Simulation summary

crystal	space group	system	theory	remark	result	expt.
(110)-oriented PdFr2H6 surface	Fm-3m	9.6 Å film	DFT-HSE06	-	calculated bandgap 4.27 eV	-
SnGe5	Cm	-	DFT-r2SCAN	-	lattice constant a 7.105 Å; b-axis lattice constant 12.33 Å; lattice constant c 6.752 Å	-
ordered Ba0.5Sr0.5Au2	P6/mmm	-	DFT-r2SCAN	-	near-Fermi-level density of states (DOS, window half-width ≈ 0.2 eV) 0.303 states/eV per atom	-
PtCu5Ni	P1	-	DFT-PBEsol	-	near-Fermi-level density of states (DOS, window half-width ≈ 0.4 eV) 0.547 states/eV per atom; excess enthalpy over a mechanical mixture of R-3 PtNi6 and R-3 PtCu6 5.503 meV per atom	-
(10-10)-oriented Pt2Si3 surface	P63/mmc	6.8 Å film	DFT-r2SCAN	-	work function Φ 4.88 eV	-
Ca6Mg5Al	C2/m	Mn substituting for Mg (site 1 of 3), 1 in 10	DFT-HSE06	doubtful: it includes the strain energy of another functional's geometry	substitution energy E_sub 0.68 eV	-
H2ZnSO5	C2/c	neutral O vacancy (next to 1 H and 1 S), 36-atom cell, from the pure elements	MACE-MPA-0 (machine-learned potential)	-	formation energy E_f 2.95 eV	-
ramsdellite titanium dioxide	Pnma	substitutional Hf on the Ti site, 1 in 8	DFT-r2SCAN	-	calculated maximum gap around the Fermi energy 3.008 eV; calculated highest occupied to lowest unoccupied eigenvalue gap 3.008 eV	undoped TiO2 (phase not stated): band gap = 3.0 eV (bulk)
ordered Sn0.375Ge0.375Si0.25	R3m	neutral vacancy on the Sn sublattice (next to 1 Ge and 3 Sn), 32-atom cell	DFT-r2SCAN	-	near-Fermi-level density of states (DOS, window half-width ≈ 0.4 eV) 0.223 states/eV per atom	-
(11-20)-oriented CuCo5 surface	P-6m2	3.7 Å film	HISS	-	calculated bandgap 0.00 eV	-
Pd3Pt	I4/mmm	neutral C interstitial, 32-atom cell	DFT-r2SCAN	-	near-Fermi-level density of states (DOS, window half-width ≈ 0.4 eV) 1.436 states/eV per atom	-
InGa3As3Sb	Pm	C substituting for As (next to 3 Ga and 1 In), 1 in 12	DFT-HSE06	-	calculated highest occupied to lowest unoccupied eigenvalue gap 0.000 eV	-